DFT results

crystal; symmetry; system; method; remark; result
RuSi; Pm-3m; in shear on (112) along [-1-11], other stresses relaxed; PBEsol; -; "true shear stress (at 1.4% shear strain) 1.80 GPa; true shear stress (at 3.5% shear strain) 4.72 GPa; true shear stress (at 7% shear strain) 9.94 GPa; true shear stress (at 10.5% shear strain) 14.5 GPa; true shear stress (at 14% shear strain) 17.2 GPa"
O2 Sn1; P42/mnm, tetragonal; rutile structure, shear on the (010) plane in the [001] direction, remaining stresses relaxed to zero; r2SCAN; -; "true shear stress (at 21% shear strain) 17.1 GPa; true shear stress (at 24.5% shear strain) 18.8 GPa; true shear stress (at 28% shear strain) 20.1 GPa; true shear stress (at 31.5% shear strain) 21.2 GPa; true shear stress (at 35% shear strain) 22.1 GPa; true shear stress (at 38.5% shear strain) 22.7 GPa"
In1 P1; F-43m, cubic; ordered alloy formed by replacing 1 out of every 8 P atoms with N, neutral In8P7N supercell, space group F-43m, (111)[11-2] shear, all other stress components relaxed; RPBE; -; "true shear stress (at 21% shear strain) 3.41 GPa; true shear stress (at 24.5% shear strain) 3.68 GPa; true shear stress (at 28% shear strain) 3.89 GPa; true shear stress (at 31.5% shear strain) 4.03 GPa; true shear stress (at 35% shear strain) 3.91 GPa"
Be1 Te1; F-43m, cubic; sheared along [1-10] on (111), cell otherwise free to relax; r2SCAN; -; "true shear stress (at 21% shear strain) 6.11 GPa; true shear stress (at 24.5% shear strain) 6.69 GPa; true shear stress (at 28% shear strain) 7.16 GPa; true shear stress (at 31.5% shear strain) 7.53 GPa; true shear stress (at 35% shear strain) 7.80 GPa; true shear stress (at 37.2% shear strain) 7.88 GPa"
Se1 Zn1; F-43m, cubic; sheared along [1-10] on (111), cell otherwise free to relax; PBEsol; -; "true shear stress (at 21% shear strain) 3.72 GPa; true shear stress (at 24.5% shear strain) 4.05 GPa; true shear stress (at 28% shear strain) 4.31 GPa; true shear stress (at 31.5% shear strain) 4.51 GPa; true shear stress (at 35% shear strain) 4.63 GPa; true shear stress (at 38.5% shear strain) 4.65 GPa"
Al2 Pt1; Fm-3m, cubic; CaF2-type lattice under a superposed hydrostatic pressure of 8 GPa, sheared in the (001) plane in the [110] direction, other stresses relaxed, referenced to the compressed state; r2SCAN; -; "true shear stress (at 1.4% shear strain) 0.72 GPa; true shear stress (at 3.5% shear strain) 1.70 GPa; true shear stress (at 7% shear strain) 3.48 GPa"
Co; Fm-3m, cubic; sheared along [-1-12] on (111), cell otherwise free to relax; r2SCAN; past the first instability in PBEsol; "true shear stress (at 17.5% shear strain) 15.0 GPa; true shear stress (at 18.6% shear strain) 15.2 GPa; true shear stress (at 19.2% shear strain) 15.1 GPa; true shear stress (at 20.1% shear strain) 14.8 GPa; true shear stress (at 21% shear strain) 14.4 GPa"
Cu6 Sn5; C2/c, monoclinic; η′-phase structure, axes b < c < a, β = 98°, in shear on (110) along [1-10], other stresses relaxed; RPBE; -; "true shear stress (at 1.4% shear strain) 0.44 GPa; true shear stress (at 3.5% shear strain) 1.11 GPa; true shear stress (at 7% shear strain) 2.18 GPa; true shear stress (at 10.5% shear strain) 3.12 GPa; true shear stress (at 14% shear strain) 3.83 GPa; true shear stress (at 17.5% shear strain) 4.13 GPa"
Mo1 P1; P-6m2, hexagonal; WC structure, sheared on the (10-10) plane in the [-12-10] direction, all other stresses zero; r2SCAN; -; "true shear stress (at 1.4% shear strain) 1.70 GPa; true shear stress (at 3.5% shear strain) 4.21 GPa; true shear stress (at 7% shear strain) 8.15 GPa; true shear stress (at 10.5% shear strain) 11.6 GPa; true shear stress (at 14% shear strain) 14.4 GPa; true shear stress (at 17.5% shear strain) 16.4 GPa"
Ge1 Te1; R3m, rhombohedral; polar rhombohedral, shear system (01-1-1)[10-11], other five stress components relaxed; r2SCAN; -; "true shear stress (at 1.4% shear strain) 0.33 GPa; true shear stress (at 2.4% shear strain) 0.60 GPa; true shear stress (at 3% shear strain) 0.72 GPa; true shear stress (at 3.5% shear strain) 0.86 GPa; true shear stress (at 3.9% shear strain) 0.95 GPa"
Cl1 Na1; Fm-3m, cubic; sheared along [110] on (001), cell otherwise free to relax; r2SCAN; -; "true shear stress (at 1.4% shear strain) 0.20 GPa; true shear stress (at 3.5% shear strain) 0.49 GPa; true shear stress (at 7% shear strain) 0.94 GPa; true shear stress (at 10.5% shear strain) 1.40 GPa; true shear stress (at 14% shear strain) 1.80 GPa; true shear stress (at 17.5% shear strain) 2.15 GPa"
SnS2; P-3m1; 1T polytype, in shear on (0001) along [2-1-10], other stresses relaxed; rev-vdW-DF2; the indices depend on the axes' setting, which may be turned 180° about c from the usual one; "true shear stress (at 8.8% shear strain) 0.52 GPa; true shear stress (at 9.2% shear strain) 0.51 GPa; true shear stress (at 9.6% shear strain) 0.48 GPa; true shear stress (at 10.5% shear strain) 0.46 GPa; true shear stress (at 14% shear strain) 0.30 GPa"